Computed values

r2SCAN+rVV10 run on RbNpSeS in #160 finished: sizes of spin moments (with spin-orbit coupling, Np) = 3.56 μB, net spin moment (with spin-orbit coupling) = 3.88 μB per formula unit
r²SCAN run on Ba2Rh3IrO12 in #160 finished: sizes of spin moments (with spin-orbit coupling, Rh) = 0.68 μB, sizes of spin moments (with spin-orbit coupling, Ir) = 0.34 μB, net spin moment (with spin-orbit coupling) = 3.78 μB per formula unit